Calculated properties

alpha-Al2O3 (space group R-3c), Mo interstitial defect; DD-RSH-CAM (remark: a lower state may be missing; the carriers may be the host's own; a charge may not be stable; this method missed its lab check); most positive stable charge: 6 e